Calculated properties

Q: What does r2SCAN+U give for Li2Fe2Si3O10 [P1]?
A: The net magnetic moment is 0.00 μB per atom.